Simulation summary

CO on GaN(101̄0) with OH on all top Ga sites and H on all top N sites, one per site, molecular adsorption, coverage 1.01 nm⁻² / ωB97M-V//r2SCAN+rVV10 (remark: not checked against measurements; at best metastable, as a reacted form is lower in r2SCAN+rVV10) / adsorption energy E_ads (negative = exothermic) -0.22 eV
rutile titanium(IV) oxide (P4₂/mnm, no. 136), point defect Cr(Ti), charge +1, spin 1/2, about C1 symmetry, nucleus: O with 1 Cr at 1.90 Å and 2 Ti at 1.92 to 2.07 Å, 1.9 Å from the atom with the most spin / HSE / isotropic part of the ¹⁷O hyperfine tensor 3.58 MHz / A_dip(¹⁷O) (A∥ = A_iso + 2A_dip) -5.79 MHz / ¹⁷O quadrupole coupling constant -3.30 MHz / electric field gradient asymmetry parameter 0.39 / spin density integrated over the atom's Voronoi cell -0.003 electrons / l = 0 projected spin population in the atom's PAW sphere -0.001 electrons
bare Ru(0001), band of the antisymmetric C-H stretch of CH3 bonded to N (2 modes per cell) at the reacting site after the step SiMe3* → SiMe2* + Me* (earlier: SiMe3(NMe2) dissociates at its bond to NMe2), 1.0 nm² cell / rev-vdW-DF2 (remark: not checked against measurements; the product may have lower forms) / infrared band strength per cell for out-of-plane polarisation 6.0 km/mol
zirconium(III) nitride (ZrN) (Fm3̄m, no. 225), antimony diffusing by the vacancy mechanism, Zr-substitutional, in a pair with V_Zr, rich limits at Δμi = 0 or zero vacancy formation energy, whichever is reached first, without other compounds / PBEsol on r2SCAN geometries (remark: the same calculation in r2SCAN missed its lab check; diffusion in real samples may be far faster) / diffusion activation energy at the equilibrium vacancy concentration under Zr-rich conditions 6.96 eV / diffusion activation energy at the equilibrium vacancy concentration under N-rich conditions 3.99 eV